compound	symmetry	case	method	remark	formation energy E_f [eV]
LaPdGeP	P4/nmm	neutral P vacancy (VP), 32-atom cell, chemical potentials of the pure elements	rMS-RPBEl	doubtful: it includes the strain energy of another functional's geometry	1.32
Y2Pt2Pd4B	I4/mmm	neutral B vacancy (VB), 36-atom cell, chemical potentials of the pure elements	PBEsol	-	-0.07
ordered CdS0.2Se0.8	I-4	neutral Cu interstitial defect (Cu_i), 30-atom cell, chemical potentials of the pure elements	LDA	doubtful: it includes the strain energy of another functional's geometry	1.55
Mg2AgO6I	R3	neutral Mg interstitial, 40-atom cell, from the pure elements	LDA	doubtful: it includes the strain energy of another functional's geometry	-3.50
KAgRuF6	P312	neutral H interstitial defect (H_i), 27-atom cell, chemical potentials of the pure elements	PBEsol	-	-0.23
Au7Sb3	P-1	neutral Au on the Sb site (AuSb) (10-fold site), Au-rich environment, 30 atoms per supercell	rev-vdW-DF2	doubtful: it includes the strain energy of another functional's geometry	-0.23
Ga7P3As2Sb2	Cm	neutral P vacancy (VP) (site 3 of 3), 42-atom cell, chemical potentials of the pure elements	r2SCAN	doubtful	3.56
Ca2TaPt3Si4	P-4m2	neutral Ta vacancy, 40-atom cell, from the pure elements	HSE06	doubtful: it includes the strain energy of another functional's geometry	1.80